Formula & System & Theory & Remark & Result \\
\hline
clean TiN(100) & reaction Hf(NMe2)4 → C8H23HfN4* + H* (by C-H scission, on the surface's metal atoms; Hf(NMe2)4 = tetrakis(dimethylamido)hafnium) at a full inhibitor layer of 3-hexyne (bound by hexyne → C6H9* + ½ H2; 2.8 per nm²), 1.78 nm² supercell, gas pressure 10 Pa & transition-state theory on rev-vdW-DF2//r2SCAN+rVV10 & not checked against measurements; from a constrained structure, not a true saddle; its electronic state is in doubt; with estimated vibrations & activation energy for reaction out of the adsorbed state from the Arrhenius equation at 250 °C 1.47 eV; log10(k/s⁻¹) from the adsorbed state at 250 °C -6.4 \\
clean W(110) surface & reaction phenol → OPh* + H* (by O-H scission), 1.13 nm² supercell, gas pressure 10 Pa & transition-state theory on rev-vdW-DF2//r2SCAN+rVV10 & this method missed its lab check on sticking probabilities & activation energy for reaction out of the adsorbed state from the Arrhenius equation at 250 °C 0.18 eV; log10(k/s⁻¹) from the adsorbed state at 250 °C 11.3; base-10 logarithm of the reverse rate coefficient in s⁻¹ at 250 °C 0.2; lg of the reactive collision probability at the surface at 250 °C 0.0 \\
amorphous SiO$_{2}$ with 4.1 OH/nm² & reaction O-H* + HfI4 → O-HfI3* + HI, 1.45 nm² supercell, gas pressure 10 Pa & transition-state theory on rev-vdW-DF2//r2SCAN+rVV10 & this method missed its lab check on sticking probabilities; one patch of a glass that a learned potential made; the adsorbed and transition states count from slightly different forms of the surface; the slab has a lower form & activation energy for reaction out of the adsorbed state from the Arrhenius equation at 250 °C 0.38 eV; log10(k/s⁻¹) from the adsorbed state at 250 °C 10.1 \\
clean Cu(100) surface & reaction HfCl4 → HfCl3* + Cl* at a full inhibitor layer of (dimethylamino)trimethylsilane (bound by SiMe3(NMe2) → SiC5H14N* + ½ H2; 2.0 per nm²), less one molecule per cell,, 1.01 nm² supercell, gas pressure 10 Pa & transition-state theory on optB88-vdW//r2SCAN+rVV10 & not checked against measurements; with estimated vibrations & activation energy for reaction out of the adsorbed state from the Arrhenius equation at 250 °C 0.33 eV; log10(k/s⁻¹) from the adsorbed state at 250 °C 9.9; base-10 logarithm of the reverse rate coefficient in s⁻¹ at 250 °C 12.1; log10(r$_{fwd}$ / s⁻¹) per site at 250 °C, reverse reaction neglected 4.1 \\
(2×1) oxygen-covered Mo(110) surface (½ ML in threefold sites) & reaction Ru(dmbd)(CO)3 → Ru(dmbd)(CO)2* + CO* (Ru(dmbd)(CO)3 = tricarbonyl(2,3-dimethylbutadiene)ruthenium), 1.12 nm² supercell, gas pressure 10 Pa & transition-state theory on optB88-vdW//r2SCAN+rVV10 & r2SCAN+rVV10 missed its lab check on sticking probabilities; includes a rearrangement of the surface & activation energy for reaction out of the adsorbed state from the Arrhenius equation at 250 °C 0.23 eV; log10(k/s⁻¹) from the adsorbed state at 250 °C 11.0; log10(r$_{fwd}$ / s⁻¹) per site at 250 °C, reverse reaction neglected 4.1 \\
amorphous Al$_{2}$O$_{3}$ with 7.2 OH/nm² & reaction O-H* + RuCpEt(CO)2 → O-RuEt(CO)2* + CpH (RuCpEt(CO)2 = dicarbonyl(cyclopentadienyl)(ethyl)ruthenium), 1.11 nm² supercell, gas pressure 10 Pa & transition-state theory on r2SCAN+rVV10 & this method missed its lab check on sticking probabilities; a higher saddle may lie on the way; includes a surface proton's move; one patch of a glass that a learned potential made; the slab has a lower form & activation energy for reaction out of the adsorbed state from the Arrhenius equation at 250 °C 1.14 eV; log10 of the prefactor of the reaction from the adsorbed state in s⁻¹ at 250 °C 12.7; log10(k/s⁻¹) from the adsorbed state at 250 °C 1.7 \\
clean Ru(0001) surface & reaction SiH2(NEt2)2 → SiH(NEt2)2* + H* (SiH2(NEt2)2 = bis(diethylamino)silane) at a full inhibitor layer of (dimethylamino)trimethylsilane (bound by SiMe3(NMe2) → SiC5H14N* + ½ H2; 1.9 per nm²), 1.57 nm² supercell, gas pressure 10 Pa & transition-state theory on r2SCAN+rVV10 & not checked against measurements; from a constrained structure, not a true saddle; the inhibitors move aside, over an unknown barrier; the rate leaves out the wait in a deeper state, so may be far too fast; the top may be a constrained point on the way into the layer; with estimated vibrations & activation energy for reaction out of the adsorbed state from the Arrhenius equation at 250 °C 0.66 eV; log10 of the prefactor of the reaction from the adsorbed state in s⁻¹ at 250 °C 12.1; log10(k/s⁻¹) from the adsorbed state at 250 °C 5.7; base-10 logarithm of the reverse rate coefficient in s⁻¹ at 250 °C -6.7; lg of the reactive collision probability at the surface at 250 °C -9.0 \\
OH- and NH-terminated β-Si$_{3}$N$_{4}$(0001) (6.0 OH/nm², 6.0 NH/nm²) & reaction O-H* + MoCl5 → O-MoCl4* + HCl at a full inhibitor layer of (dimethylamino)trimethylsilane (bound by SiMe3(NMe2) + H* → SiC3H9* + C2H7N; 2.0 per nm²), 1.50 nm² supercell, gas pressure 10 Pa & transition-state theory on r2SCAN+rVV10 & not checked against measurements; from a constrained structure, not a true saddle; the slab has a lower form; with estimated vibrations & activation energy for reaction out of the adsorbed state from the Arrhenius equation at 400 °C 1.71 eV; log10 of the prefactor of the reaction from the adsorbed state in s⁻¹ at 400 °C 12.2; log10(k/s⁻¹) from the adsorbed state at 400 °C -0.6; lg of the reactive collision probability at the surface at 400 °C -14.9 \\